We ran r2SCAN meta-GGA on HfC (hafnium carbide) (R3m) and found that its calculated direct band gap is 1.045 eV.